Formula & Symmetry & Method & Result \\
\hline
tetragonal Y$_{2}$NiPtSb$_{2}$ & P$\bar{4}$m2 & r2SCAN+rVV10 & G$_{Hill}$ 57.64 GPa; modulus of elasticity (Hill average) 146.2 GPa; alloy formation enthalpy from the F$\bar{4}$3m parent compounds YNiSb and YPtSb 12.71 meV per atom; ν (Hill average) 0.269; longitudinal acoustic velocity (polycrystalline average) 4.661 km s⁻¹; transverse sound velocity v$_{t}$ of the polycrystalline aggregate 2.621 km s⁻¹ \\
YNbO4 & P2/c & MACE-MPA-0 (machine-learned potential) & G$_{Hill}$ 59.61 GPa; modulus of elasticity (Hill average) 156.9 GPa; maximum zone-centre vibrational frequency of the computational cell 756.2 1/cm; ν (Hill average) 0.317; longitudinal acoustic velocity (polycrystalline average) 6.446 km s⁻¹; transverse sound velocity v$_{t}$ of the polycrystalline aggregate 3.340 km s⁻¹ \\
tetragonal LaGe$_{2}$NbO$_{8}$ & I$\bar{4}$m2 & MACE-MPA-0 (machine-learned potential) & G$_{Hill}$ 53.69 GPa; modulus of elasticity (Hill average) 144.5 GPa; C$_{11}$ 247.3 GPa; C$_{12}$ 53.23 GPa; C$_{13}$ 120.6 GPa; C$_{33}$ 393.4 GPa \\
monoclinic FeCo$_{4}$ & C2/m & SevenNet-0 (machine-learned potential) & G$_{Hill}$ 60.52 GPa; modulus of elasticity (Hill average) 163.8 GPa; ν (Hill average) 0.354; longitudinal acoustic velocity (polycrystalline average) 5.525 km s⁻¹; transverse sound velocity v$_{t}$ of the polycrystalline aggregate 2.629 km s⁻¹; Debye characteristic temperature from elastic data 395.2 K \\
HfZrCl8 & P2 & PET-OMat-S+D3(BJ) (machine-learned potential) & G$_{Hill}$ 6.07 GPa; modulus of elasticity (Hill average) 15.45 GPa; maximum zone-centre vibrational frequency of the computational cell 392.7 1/cm; alloy formation enthalpy from the P2/c parent compounds HfCl$_{4}$ and ZrCl$_{4}$ -0.387 meV per atom; ν (Hill average) 0.273 \\
tetragonal Ba$_{4}$Zr$_{2}$SnPbO$_{12}$ & I4/mmm & MACE-MPA-0 (machine-learned potential) & G$_{Hill}$ 73.60 GPa; modulus of elasticity (Hill average) 186.0 GPa; maximum zone-centre vibrational frequency of the computational cell 722.1 1/cm; alloy formation enthalpy from the P4/mmm parent compounds Ba$_{2}$ZrSnO$_{6}$ and Ba$_{2}$ZrPbO$_{6}$ -0.621 meV per atom; ν (Hill average) 0.263; longitudinal acoustic velocity (polycrystalline average) 5.846 km s⁻¹ \\
orthorhombic VWC & Pmn2$_{1}$ & PET-OMAD-S (machine-learned potential) & G$_{Hill}$ 140.7 GPa; modulus of elasticity (Hill average) 361.0 GPa \\
Hf3ZrSi4Se2S2 & I4mm & PET-OMAD-S (machine-learned potential) & G$_{Hill}$ 78.95 GPa; modulus of elasticity (Hill average) 195.7 GPa; maximum zone-centre vibrational frequency of the computational cell 384.1 1/cm; alloy formation enthalpy from the P4mm parent compounds Zr$_{2}$Si$_{2}$SeS and Hf$_{2}$Si$_{2}$SeS 0.458 meV per atom; ν (Hill average) 0.240; longitudinal acoustic velocity (polycrystalline average) 5.431 km s⁻¹ \\